Computed values

[r2SCAN] diamond cubic Si in Fd-3m, Sb on Si's site next to Zn on Si's site, in its lowest form at each charge: defect relaxation volume in charge state -1 at E_F = E_VBM = 12.4 Å³, ΔV_rel (q = -1, E_F = E_C) = 15.2 Å³, linear strain dependence of the formation energy under in-plane biaxial tension on (001), defect charge -1, Fermi level pinned at the valence band edge = -95 meV/%, strain derivative of the defect formation energy for uniaxial stress along [110] (tensile strain positive), charge state -1, E_F at the VBM, minimum over defect orientations = -48 meV/%, formation energy change per unit tensile strain under [110] uniaxial stress, highest value over orientations, q = -1, E_F at the valence band maximum = -41 meV/%
[r²SCAN+rVV10 on rescaled r²SCAN geometries] ZrN in Fm-3m, Ar trapped at a vacancy of N (remark: not checked against measurements; the small cell strains the interstitial, raising its energy): base-10 logarithm of the number of vacancies per host atom needed to bind half of the argon atoms at 100 °C = -59.7, base-10 logarithm of the number of vacancies per host atom needed to bind half of the argon atoms at 400 °C = -33.0, base-10 logarithm of the number of vacancies per host atom needed to bind half of the argon atoms at 800 °C = -20.6
[r²SCAN+rVV10] shorted capacitor of polar (Pca21) Hf0.5Zr0.5O2 (001) on Ti-ended TiN(111) and under Au(111), 8 cation planes thick, ordered alloy, rock-salt TiN and fcc Au strained to fit the film, abrupt single-domain model, polarization counted from cubic fluorite, at the bottom electrode (remark: this method missed its lab check; an electrode reconstructed; includes any change in the interface's bonding): change in electron Schottky barrier height on polarization reversal (P away from minus toward the electrode) = 0.88 eV, screening length λ_eff = 0.071 Å
[rev-vdW-DF2] SnSSe (Se-Sn-S from the top) on ZrSe2 halfway between AbC AcB and AbC BaC stacking, sites lettered from the bottom, anions in capitals, strained to a common lattice (remark: not checked against measurements; rough, as the gap is nearly or fully closed): electrostatic potential step Δφ across the slab (vacuum above minus below) = 274.9 mV
[B3LYP-D4/C-PCM] first intermediate in the aqueous cleavage of the Si-O bond of Si(OH)2F-OH by acid hydrolysis with H3O⁺, 3 further explicit waters, etchant at 1 mol/L, associative path; at this point: adduct: Si(central)–O(leaving) bond length = 1.688 Å
[r2SCAN] corundum (Al2O3), defect pair of a La substitutional on Al and a Zr substitutional on Al (La_Al–Zr_Al), charge +1, atom: O with 3 Al at 1.85 to 2.02 Å and 1 Zr at 2.01 Å, 2.0 Å from the defect: O Bader charge q (ground state) = -1.56 e, change in O Bader charge relative to the perfect crystal = 0.11 e
[HSE06] o-HfO2 in No. 29, defect pair of a Mg substitutional on Hf and a Ta substitutional on Hf (Mg_Hf–Ta_Hf), in its lowest form at each charge (remark: not checked against measurements): min eig(P_ij), elastic dipole tensor, q = -1, E_F − E_VBM = 0 (positive for expansion) = -4.2 eV, intermediate principal double-force moment of the defect (elastic dipole, positive = expansive), charge -1, Fermi level at the top of the valence band = -2.3 eV, highest elastic dipole principal value for the defect with charge -1, Fermi level at the top of the valence band (expansion positive) = -0.5 eV
[DD-PBE0 on HSE06 geometries] beta-Si3N4, Pd substitutional on Si (Pd_Si), charge 0, spin 1, about C1 symmetry, nucleus: N with 2 Si at 1.71 to 1.72 Å and 1 Pd at 1.88 Å, 1.88 Å from the atom with the most spin (remark: the ground state is unsure): isotropic hyperfine parameter A_iso of ¹⁴N = 8.05 MHz, dipolar hyperfine coupling T of ¹⁴N (A∥ = A_iso + 2T) = 6.45 MHz, ¹⁴N nuclear quadrupole coupling constant = 2.51 MHz, site spin magnetisation (Voronoi-cell integration) = 0.312 electrons
[r2SCAN] amorphous phase of In-Ga-Zn-O with 1:4:1 cation stoichiometry, Ga atom (with a share of the trapped electrons; neighbours O at 1.90, 1.93 and 1.96 Å; nearest metal Ga at 2.42 Å; 1.24 Å from the defect) at an O vacancy (charge 0; the missing O was bonded to 3 Ga; nearest metals Ga at 1.2 Å, Ga at 1.7 Å, Ga at 3.0 Å, Zn at 3.1 Å and Ga at 3.5 Å) (remark: such values missed their lab check; a learned potential made the glass; the sign means little, as η is near 1): gallium-71 quadrupolar coupling C_Q = 14.4 MHz, electric-field-gradient (EFG) asymmetry η = 0.96
[r²SCAN ΔSCF on r²SCAN+rVV10 geometries] amorphous SiO2 with 4.1 OH groups/nm², O atom (in C3H9OSi; bonded to C and Si; accepting an H bond from O) of the adsorbed product of the step O-H* + SiHMe(OEt)2 → O-SiHMe(OEt)* + EtOH, coverage 0.69 per nm² (remark: not checked against measurements; one small patch, and a learned potential made the glass; the surface is metastable, as it has a lower form; the product may have lower forms): core-level O 1s binding-energy shift (relative to O bonded to C and Si in gaseous SiHMe(OEt)2) = 0.48 eV, initial-state part of the O 1s shift (relative to O bonded to C and Si in gaseous SiHMe(OEt)2) = 1.22 eV, final-state (screening) part of the O 1s shift (relative to O bonded to C and Si in gaseous SiHMe(OEt)2) = -0.74 eV
[PBE0-D3(BJ)//ωB97X-D3(BJ)] gas-phase ligand exchange Ru(EtCp)(dmpd) + AlCl3 → Ru(dmpd)Cl + Al(EtCp)Cl2, dmpd: 2,4-dimethylpentadienyl (remark: not checked against measurements; a lower saddle may exist): TS enthalpy at 298 K relative to separated reactants (singlet pathway, step 1 of 2) = 23.4 kJ/mol
[RPBE//rev-vdW-DF2] surface reaction SiH2Cl2* → SiH2Cl* + Cl* over Si-terminated CoSi2(111) with a preadsorbed cyclopentadienyl density of 4.0 per nm², 1.49 nm² cell (remark: the layer has a lower arrangement that the search missed; the barrier may be too low, as DFT didn't follow the whole path): transition-state level on the energy profile, with the gas-phase reactant as zero = 2.49 eV
[DD-PBE0 on HSE06 geometries] baddeleyite (ZrO2), defect pair of an Al substitutional on Zr and a N substitutional on O (Al_Zr–N_O), charge +1, spin 1/2, on the O site with 3 Zr at a mean 2.09 Å, about C1 symmetry, nucleus: O with 1 N at 1.39 Å and 3 Zr at 2.16 to 2.37 Å, 1.39 Å from the atom with the most spin (remark: this charge is never the stable one): isotropic ¹⁷O HFCC = -12.0 MHz, electron–nuclear dipolar coupling constant T for ¹⁷O (A∥ = A_iso + 2T) = -25.0 MHz, nuclear quadrupole coupling constant of ¹⁷O = -10.6 MHz, site spin magnetisation (Voronoi-cell integration) = 0.135 electrons
[r2SCAN] gallium zinc oxide (amorphous, 2 Ga per 1 Zn), O atom (bonded to 2 Ga and 1 Zn; 3.52 Å from the defect) at an O vacancy (charge +2; the missing O was bonded to 3 Ga; nearest metals Ga at 2.7 Å, Ga at 2.7 Å, Ga at 3.3 Å, Zn at 3.3 Å and Ga at 3.3 Å) (remark: such values missed their lab check; a learned potential made the glass): nuclear quadrupole coupling constant C_Q of ¹⁷O = 5.03 MHz, electric-field-gradient (EFG) asymmetry η = 0.82
[RPBE//r²SCAN+rVV10] Ge(111) with 1 ML on-top Cl (one per top Ge) and 2.4 O/nm² adsorbed, reaction 1/2 O2(g) → O(surface), 1.25 nm² cell (remark: r2SCAN+rVV10 missed its lab check on metals; a rebuilt layer, which a real surface needn't reach): average reaction energy from zero to this coverage = -1.32 eV, avg. reaction energy, initial coverage 1.6 nm⁻², final coverage as stated = -1.36 eV
[HSE06] hexagonal BN, B on the N site (B_N), net spin 1 μB at charge +1 and 0 μB at charge 0 (remark: one vibration describes it poorly; such barriers missed their lab check, and real ones can be far lower): classical barrier to hole trapping by the defect in charge state 0, from configuration-coordinate curves = 0.03 eV, Marcus barrier for valence-band hole capture by the 0 charge state = 0.06 eV
[harmonic transition-state theory on rev-vdW-DF2] reaction Ni(CH2CHCH2)(Cp)* → Ni(CH2CCH2)(Cp)* + H* on Ni-terminated δ-Ni2Si(100) (axes b < a < c) precovered with 13.4 Si per nm², 1.05 nm² cell (remark: this method missed its lab check on clean surfaces' barriers; the surface itself rearranges; may be too fast, as any rise to the separated fragments isn't counted): log10 of the forward rate coefficient in s⁻¹ at 200 °C = -10.6, log10 of the forward rate coefficient in s⁻¹ at 300 °C = -6.3, log10 of the forward rate coefficient in s⁻¹ at 400 °C = -3.3, log10 of the reaction probability per gas-surface collision at 300 °C = -5.4
[r2SCAN] Mo1 P1 in No. 187, Bi substitutional on P (Bi_P), rich limits set by the pure elements or spontaneous vacancies, ignoring other compounds (remark: not checked against measurements): heat of solution of bulk bismuth at the Mo-rich limit = 3.29 eV, heat of solution of bulk bismuth at the P-rich limit = 4.70 eV
[ωB97M-V/SMD//B3LYP-D4] aqueous oxidation of the Si-Si bond of SiH(SiH3)2-SiH3 (a silicon cluster model) by H2O2 with H3O⁺, 3 further explicit waters, etchant at 1 mol/L, its parts already together, one-step oxidation (remark: this method missed its lab check): Gibbs energy change ΔG for forming the prereaction complex from the separated reactants at 25 °C = 26.5 kJ/mol, ΔG‡ (separated-reactant reference), 2 Si-O bonds form while Si-Si and O-O break and 3 H transfer, 25 °C = 134.2 kJ/mol
[r2SCAN] InN (P63mc) with S on 1.39% of the N sites (4.5×10²⁰ cm⁻³), periodic array of neutral dopants, at the undoped r2SCAN lattice (remark: not checked against measurements): average linear lattice strain if the cell were allowed to relax = 0.269 %, Δc/c upon cell relaxation = 0.327 %, fractional change in lattice spacing normal to c if the supercell were relaxed = 0.240 %, doping-induced linear strain coefficient β (ε = βN) = 6.04 Å³
[optB88-vdW//rev-vdW-DF2] reaction Ru(Me-amd)2(CO)2(g) + Al(CH3)3(g) → RuAl(s) + 7/2 C2H4(g) + 4 HCN(g) + 2 CO(g) + 9/2 H2(g), Me-amd: N,N'-dimethylacetamidinate (remark: this method missed its lab check, putting depositions too far uphill): reaction energy (electronic) = 9.96 eV, Gibbs free energy of reaction at 200 °C and 1 bar partial pressure of each gas = 0.68 eV, Gibbs free energy of reaction at 300 °C and 1 bar partial pressure of each gas = -0.94 eV, Gibbs free energy of reaction at 400 °C and 1 bar partial pressure of each gas = -2.56 eV
[RPBE + transition-state theory with a kT/h prefactor] regular germanium-germanium bond near the interface of GeO2 with (001) germanium (structural model 2), 0.0 Å into the Ge from interface 1, total charge 0, reaction: Ge-Ge + HF → Ge-F + H-Ge (remark: one path at one site in one model; may include a change elsewhere in the stack; not checked against measurements): log10(k_f/s⁻¹) with zero-point energy correction at 125 °C = -7.3, log10(k_f/s⁻¹) with zero-point energy correction at 400 °C = 1.2
[LDA on r²SCAN+rVV10 geometries] a free-standing (001) film of 6 cation layers cut from monoclinic (P21/c) Hf0.5Zr0.5O2, Hf and Zr in alternate planes, 2×1 cell, bare, doped with 2 Lu for Hf and 1 O vacancy per 53 Å² cell, dopants in the middle layers (remark: not checked against measurements; its sign can depend on which middle layer the dopants took): doping-induced shift in the vacuum-level offset (high-E_vac side minus low-E_vac side, as assigned before doping) = 0.13 eV
[HSE06 on r²SCAN geometries] indium zinc oxide (amorphous, 1 In per 1 Zn), In atom (bonded to 6 O; 3.47 Å from the defect) at interstitial H (charge -1; as a hydroxyl; nearest metals In at 2.6 Å, In at 2.7 Å, In at 3.2 Å, In at 3.2 Å and In at 3.4 Å) (remark: such values missed their lab check, which had only other elements; a learned potential made the glass; it may ionize in a larger cell; metals trap two of the electrons, and in HSE06 such forms are almost never as stable as charge +1): indium-115 quadrupolar coupling C_Q = -180 MHz